Calculated properties

## orthorhombic FeMoB [Fmmm]
DFT (PBE) results
magnetic moment per atom: 0.0 μ_B/atom

## CoNiO2 [R-3m]
revPBE results
magnetic moment per atom: 0.2 μ_B/atom

## trigonal ZnCuMgO3 [P3m1], on the lattice of MgCdZnO3
HSE03 results
magnetic moment per atom: 0.2 μ_B/atom

## trigonal Cu2NiCo [P3m1], -3% biaxial strain in the (0001) plane
DFT-LDA results
magnetic moment per atom: 0.5 μ_B/atom

## hexagonal ZnCuS2 [P-6m2]
hybrid DFT (HSE06) results
remark: doubtful: a missing or small moment may come from starting with too little spin, or none
magnetic moment per atom: 0.0 μ_B/atom

## NiAs-type FeTe, +1% uniaxial strain along [0001], other dimensions held
PBE+rVV10L results
magnetic moment per atom: 0.8 μ_B/atom

## FeGe2 [Fmmm], at 5 GPa
DFT (PBE) results
magnetic moment per atom: 0.0 μ_B/atom

## orthorhombic CoRbSiO4 [Pnma]
PBE+U results
magnetic moment per atom: 0.0 μ_B/atom

## VSn2S6 [P-3m1], +2% biaxial strain in the (0001) plane
r²SCAN+D3(BJ) results
magnetic moment per atom: 0.1 μ_B/atom

## rhombohedral CrRb2Ge3O9 [R3]
PBE+U results
magnetic moment per atom: 0.1 μ_B/atom

## Ru3Co4Ni [Amm2], on the lattice of Fe3Co4Ni
revPBE results
magnetic moment per atom: 0.6 μ_B/atom

## hexagonal Co4FeDy [P-6m2]
DFT (PBEsol) results
magnetic moment per atom: 2.1 μ_B/atom

## monoclinic Ti3WO8 [C2/m]
AM05 results
remark: doubtful: the result may owe much to the strain of another method's geometry
magnetic moment per atom: 0.0 μ_B/atom

## hexagonal ReMoS4 [P-6m2]
DFT (PBE) results
magnetic moment per atom: 0.1 μ_B/atom

## tetragonal Ni6CoMn [P4/mmm]
DFT (PBE) results
magnetic moment per atom: 1.1 μ_B/atom

## MnFePt6 [P4/mmm]
DFT (PBEsol) results
magnetic moment per atom: 1.1 μ_B/atom

## trigonal ReHf3S4Se4 [P3m1], at 4 GPa
DFT (PBEsol) results
magnetic moment per atom: 0.0 μ_B/atom

## monoclinic VMnSi2 [P21]
WC results
magnetic moment per atom: 0.2 μ_B/atom

## monoclinic Ni4Fe3Mn [P2/m], -1.5% biaxial strain in the (001) plane
DFT (PBEsol) results
magnetic moment per atom: 1.4 μ_B/atom

## monoclinic NiFe5 [C2/m]
DFT (PBEsol) results
magnetic moment per atom: 2.2 μ_B/atom

## MnTe [I-4m2]
WC results
magnetic moment per atom: 0.0 μ_B/atom

## orthorhombic NiCo2Rh [Pmm2], -2.4% uniaxial strain along [010]
DFT (PBEsol) results
magnetic moment per atom: 1.2 μ_B/atom

## tetragonal NbTiPb2O6 [P4/mmm]
MS2 results
magnetic moment per atom: 0.1 μ_B/atom

## Li2CdMn3O8 [R-3m], +3% biaxial strain in the (11-20) plane
DFT (PBE) results
magnetic moment per atom: 0.6 μ_B/atom